C15 ScAl$_2$
functional: r2SCAN meta-GGA
Poisson's ratio (Hill): 0.178
polycrystalline longitudinal sound velocity: 8.099 km/s
polycrystalline shear wave velocity: 5.071 km/s
Debye temperature from elastic constants: 634.8 K

MgZrNi4 [F-43m]
functional: EAM (force field)
Poisson's ratio (Hill): 0.323
polycrystalline longitudinal sound velocity: 5.628 km/s
polycrystalline shear wave velocity: 2.875 km/s
Debye temperature from elastic constants: 398.9 K